Calculated properties

Q: What does HISS give for interstitial O2 in a-InGaZnO with In:Ga:Zn = 10:1:1 (at a site next to a void, relaxing in charge state 0 to triplet O2 with one O–Zn bond of 2.49 Å and the other O not bonded to any metal) (remark: a learned potential made the glass; not checked against measurements, and a related check on crystals missed; one site in one model; includes a lasting rearrangement of the glass)?
A: The effective correlation energy U_eff is -0.72 eV.

Task: estimate the DFT-r2SCAN result for interstitially incorporated C close to where the SiO2 film meets the 4H-SiC(11-20) substrate (at a depth of 2.2 Å in amorphous SiO2 from interface 1, first shell of 1 O + 1 Si for defect charge +2 and 1 O + 2 Si for -2) (remark: one site in one model; includes a wider rearrangement of the stack; the defect moves or rebonds away from this site; the same calculation in HSE06 missed its lab check).
Answer: disproportionation energy U_eff for 2 D^q → D^(q+1) + D^(q−1), q = +1 0.78 eV

Task: estimate the DFT-r2SCAN result for O interstitial in an amorphous Ga-Zn mixed oxide (Ga:Zn = 1:1 by moles of metal) (at a site where it rests at charge 0 as a peroxide ion, with O bonded to Zn at 1.99 Å, Ga at 2.01 Å, and O bonded to Ga at 1.89 Å) (remark: a learned potential made the glass; not checked against measurements, and a related check on crystals missed; a single hole may be bound too weakly; one site in one model; includes a lasting rearrangement of the glass).
Answer: effective correlation energy U_eff -0.14 eV

Task: estimate the TASK result for near-interfacial H_i defect in an a-Al2O3/a-InGa3Zn2O8 stack (within amorphous Al2O3, 5.7 Å off interface 2, attached to 1 O in charge state q = +1, to 2 Al in charge state q = -1) (remark: one site in one model; its depth differs with its charge; the same calculation in HSE06 missed its lab check).
Answer: disproportionation energy U_eff for 2 D^q → D^(q+1) + D^(q−1), q = 0 -3.60 eV

Q: What does DFT-r2SCAN give for nitrogen incorporated in place of oxygen in an amorphous oxide of In, Ga and Zn in the atomic ratio 2:1:1 (where the host O had one 1.94 Å bond to Zn and three bonds to In of 2.12, 2.14 and 2.19 Å) (remark: a learned potential made the glass; not checked against measurements, and a related check on crystals missed; a single hole may be bound too weakly; one site in one model)?
A: The effective correlation energy U_eff is -0.02 eV.

Q: What does TASK give for O vacancy in the vicinity of the a-InGaZnO4/a-SiO2 interface (layer: amorphous SiO2, distance from interface 2: 5.6 Å, bonded atoms: 2 Si) (remark: one site in one model; not converged with the cell's size; the same calculation in HSE06 missed its lab check)?
A: The disproportionation energy U_eff for 2 D^q → D^(q+1) + D^(q−1), q = +1 is -2.86 eV.

Q: What does DFT-r2SCAN give for N on O's site in amorphous InGaZnO4 (at an O site originally bonded to Ga at 1.89 Å, Ga at 1.89 Å, In at 2.20 Å) (remark: a learned potential made the glass; not checked against measurements, and a related check on crystals missed; a single hole may be bound too weakly; one site in one model)?
A: The effective correlation energy U_eff is 0.20 eV.

Q: What does DFT-r2SCAN give for nitrogen incorporated in place of oxygen in an amorphous oxide of In, Ga and Zn in the atomic ratio 3:2:1 (O site with bonds of 1.87 Å to Ga, 2.04 and 2.09 Å to Zn and 2.10 Å to In before substitution) (remark: a learned potential made the glass; not checked against measurements, and a related check on crystals missed; a single hole may be bound too weakly; one site in one model; includes a lasting rearrangement of the glass)?
A: The effective correlation energy U_eff is 0.25 eV.

Q: What does DFT-r2SCAN give for missing O atom near the interface of a Si4O5N2 film on Si(001) (layer: amorphous Si4O5N2, distance from interface 2: 3.4 Å, bonded atoms: 2 Si) (remark: one site in one model; the same calculation in HSE06 missed its lab check)?
A: The disproportionation energy U_eff for 2 D^q → D^(q+1) + D^(q−1), q = +1 is -1.13 eV.

Task: estimate the HISS result for O2 as a molecular interstitial in an amorphous oxide with cation composition Ga:Zn = 1:5 (average over sites adjacent to voids) (remark: a learned potential made the glass; not checked against measurements, and a related check on crystals missed).
Answer: effective correlation energy U_eff 0.29 eV

Q: What does DFT-HSE06 give for N on O's site in amorphous In-Zn oxide (In:Zn = 2:1) (at an O site originally bonded to In at 2.11 Å, In at 2.14 Å, In at 2.16 Å, Zn at 2.39 Å) (remark: a learned potential made the glass; not checked against measurements, and a related check on crystals missed; a single hole may be bound too weakly; one site in one model)?
A: The effective correlation energy U_eff is 0.32 eV.

Task: estimate the TASK result for an O vacancy near the interface of amorphous HfO2 on amorphous Al2O3 (1.7 Å into the amorphous HfO2 from interface 2, at a site bonded to 1 Al + 2 Hf) (remark: one site in one model; includes a wider rearrangement of the stack; the carrier is trapped on other atoms nearby; not converged with the cell's size; the same calculation in HSE06 missed its lab check).
Answer: disproportionation energy U_eff for 2 D^q → D^(q+1) + D^(q−1), q = 0 -0.41 eV

Q: What does HISS give for one N atom replacing one O atom in amorphous Ga-Zn oxide (Ga:Zn atomic ratio 5:1) (at an O site with original Ga–O bond lengths of 1.84, 1.92 and 1.96 Å) (remark: a learned potential made the glass; not checked against measurements, and a related check on crystals missed; a single hole may be bound too weakly; one site in one model)?
A: The effective correlation energy U_eff is 0.88 eV.

Task: estimate the DFT-r2SCAN result for an unsaturated bond on a Si atom bonded to three O atoms, close to the interface of SiO2 on Si0.75Ge0.25(001) strained to match Si (3.6 angstroms inside the SiO2 (amorphous) from interface 2) (remark: one site in one model; a lower electronic state wasn't relaxed; the same calculation in HSE06 missed its lab check).
Answer: disproportionation energy U_eff for 2 D^q → D^(q+1) + D^(q−1), q = 0 1.73 eV

Q: What does DFT-r2SCAN give for an O vacancy near the interface of amorphous HfO2 on amorphous InGa3Zn2O8 (4.1 Å into the amorphous InGa3Zn2O8 from interface 1, at a site bonded to 1 Ga + 2 In) (remark: one site in one model; a nearby site is lower; a lower structure may be missing; the same calculation in HSE06 missed its lab check)?
A: The disproportionation energy U_eff for 2 D^q → D^(q+1) + D^(q−1), q = +1 is 0.03 eV.

Task: estimate the TASK result for an H interstitial near the Al2O3/Al0.25Ga0.75N(0001) interface (1.4 Å into the amorphous Al2O3 from interface 1, the Ga face, (0001), of Al0.25Ga0.75N against Al2O3, bonded to 1 H at charge +1, bonded to 1 Al + 1 Ga at charge -1) (remark: one site in one model; the defect moves or rebonds away from this site; its depth differs with its charge; the same calculation in HSE06 missed its lab check).
Answer: disproportionation energy U_eff for 2 D^q → D^(q+1) + D^(q−1), q = 0 -0.56 eV

Task: estimate the HSE06 (relaxed in HSE06) result for nitrogen incorporated in place of oxygen in an amorphous oxide of In, Ga and Zn in the atomic ratio 3:1:2 (at an O site with original In–O bond lengths of 2.03, 2.05 and 2.08 Å) (remark: a learned potential made the glass; not checked against measurements, and a related check on crystals missed; one site in one model).
Answer: effective correlation energy U_eff 1.47 eV

Task: estimate the DFT-HSE06 result for O_i in a-In-Ga-Zn-O (In:Ga:Zn = 1:4:1) (site forming a peroxide O–O dimer in charge state 0, first O bound to In (2.19 Å) and In (2.19 Å), second to Ga (1.87 Å) and In (2.27 Å)) (remark: a learned potential made the glass; not checked against measurements, and a related check on crystals missed; a single hole may be bound too weakly; one site in one model; includes a lasting rearrangement of the glass; a lower form of another sort isn't counted).
Answer: effective correlation energy U_eff -0.83 eV

Task: estimate the HSE06 (relaxed in HSE06) result for O2 as a molecular interstitial in an amorphous oxide with cation composition In:Zn = 1:1 (at a site beside a void where it rests at charge 0 as a triplet O2 molecule, with O bonded to Zn at 2.39 Å, and O bonded to Zn at 2.46 Å) (remark: a learned potential made the glass; not checked against measurements, and a related check on crystals missed; one site in one model; includes a lasting rearrangement of the glass).
Answer: effective correlation energy U_eff 0.29 eV

Task: estimate the HSE06 (relaxed in HSE06) result for nitrogen incorporated in place of oxygen in an amorphous oxide of In, Ga and Zn in the atomic ratio 1:1:2 (on a threefold-coordinated O site with Ga (1.84, 1.88 Å) and Zn (1.97 Å) neighbors in the pristine host) (remark: a learned potential made the glass; not checked against measurements, and a related check on crystals missed; one site in one model; includes a lasting rearrangement of the glass).
Answer: effective correlation energy U_eff -0.16 eV

Q: What does TASK give for H_i close to the Si(001)–SiO2 boundary (d = 7.1 Å into Si from interface 1, 2-fold Si coordination for q = +1, 1-fold for q = -1) (remark: one site in one model; its depth differs with its charge; the same calculation in HSE06 missed its lab check)?
A: The disproportionation energy U_eff for 2 D^q → D^(q+1) + D^(q−1), q = 0 is -0.09 eV.

Task: estimate the DFT-HSE06 result for an N vacancy near the Si3N4/polar-Al0.25Ga0.75N interfaces (0.8 Å deep in Al0.25Ga0.75N from interface 2, the N-polar (000-1) face of Al0.25Ga0.75N in contact with Si3N4, coordinated by 3 Ga and 1 Si) (remark: one site in one model; this method missed its lab check).
Answer: disproportionation energy U_eff for 2 D^q → D^(q+1) + D^(q−1), q = +2 -0.51 eV, disproportionation energy U_eff for 2 D^q → D^(q+1) + D^(q−1), q = +1 2.38 eV, disproportionation energy U_eff for 2 D^q → D^(q+1) + D^(q−1), q = 0 0.14 eV and disproportionation energy U_eff for 2 D^q → D^(q+1) + D^(q−1), q = -1 1.24 eV

Q: What does DD-PBE0 give for N on O's site in amorphous In-Ga-Zn oxide (In:Ga:Zn = 2:3:1) (at an O site originally bonded to Ga at 1.87 Å, In at 2.12 Å, In at 2.14 Å) (remark: a learned potential made the glass; not checked against measurements, and a related check on crystals missed; a single hole may be bound too weakly; one site in one model)?
A: The effective correlation energy U_eff is -0.08 eV.

Q: What does DFT-HSE06 give for nitrogen incorporated in place of oxygen in an amorphous oxide of In, Ga and Zn in the atomic ratio 2:1:3 (O site, d(O–In) = 2.10, 2.10, 2.26 Å and d(O–Zn) = 2.17 Å in the defect-free cell) (remark: a learned potential made the glass; not checked against measurements, and a related check on crystals missed; a single hole may be bound too weakly; one site in one model)?
A: The effective correlation energy U_eff is 0.02 eV.